Computed values

skutterudite Sn3Ir2Se3 by r2SCAN => net spin moment 0.00 μB/atom
Ga2SiO5 (Cmc2_1) by r2SCAN => net spin moment 0.00 μB/atom
Nb5B8F2 (P-3m1) by r2SCAN => net spin moment 0.00 μB/atom
CdZn4S5 (P3m1) by r2SCAN => net spin moment 0.00 μB/atom
MoO2Br2 (Cc) by r2SCAN+rVV10 => net spin moment 0.00 μB/atom
SiPCl (P3m1) by r2SCAN+rVV10 => net spin moment 0.00 μB/atom
rhodium triiodide (C2/m) by r2SCAN+rVV10 => net spin moment 0.00 μB/atom
AgIF2 (R-3m) by r2SCAN+D4 => net spin moment 0.00 μB/atom